Calculated properties

crystal  symmetry  system  method  remark  result
ordered Sr0.25Ca0.75O  Pm-3m  strontium vacancy defect  r²SCAN with HSE06 band edges  further charges may be stable  emission width at 300 K (electron capture at charge -1) 0.55 eV
rutile SnO2  P42/mnm  substitutional antimony on the tin site  HSE  -  net spin moment (charge +1) 0 μB
o-HfO2  Pca21  complex of substitutional strontium on the hafnium site and substitutional aluminum on the hafnium site  PBE0  -  metastable transition level above valence band (+2/+1) 0.80 eV
Sr2RhSbO6  P21/c  La on Sr's site, in the growth that favours it most  r²SCAN with HSE06 band edges  -  formation energy with Fermi level at valence band top (charge +1) -1.08 eV; formation energy with Fermi level at valence band top (charge 0) 0.85 eV